First-principles data

| Formula | Symmetry | Functional | Lowest zone-center optical phonon frequency (negative if imaginary) [cm-1] |
|---|---|---|---|
| CaCdPH | R-3m, #166 | rev-vdW-DF2 | 72.50 |